Calculated properties

* gas-phase dissociative electron attachment e⁻ + MoMeF4 → MoF4 + CH3⁻: r2SCAN-D4//ωB97X-D3(BJ) (remark: not checked against measurements) thermochemical threshold energy at 0 K 2.07 eV
* gas-phase reaction e + Nb(SiH3)F4 → SiH3⁺ + NbF4 + 2e: B2GP-PLYP-D3(BJ)//ωB97X-D3(BJ) (remark: not checked against measurements) thermochemical threshold energy at 0 K 9.85 eV